Compound  Method  Remark  Reaction energy (each species adsorbed separately) [eV]
surface reaction Ru(CH3)* + H* = Ru* + CH4* on the (0001) facet of Ru  RPBE//rev-vdW-DF2  this method puts whole depositions too far uphill  0.26